Within HSE06, rhombohedral Ra2BiTaO6 (No. 148) is found to have a theoretical smallest direct gap of 3.79 eV, a ρ of 9.61 g/cm3 and an energy relative to competing phases of 6 meV per atom.